Simulation summary

Compound, Symmetry, System, Method, Remark, A_iso(¹⁷⁷Hf) [MHz], Axial part (A∥ − A_iso)/2 of the ¹⁷⁷Hf hyperfine tensor [MHz]
monoclinic HfO₂, P2₁/c, "vacancy–tungsten complex (V_{O}–W_{Hf}), charge 0, spin 1, on the O site with 4 Hf at a mean 2.20 Å, about C1 symmetry, nucleus: Hf with 6 O at 2.06 to 2.19 Å, 3.32 Å from the atom with the most spin", r2SCAN on HSE06 geometries, hardly checked against measurements for such a metal; the isotropic part lacks core polarization, -15.4, -0.90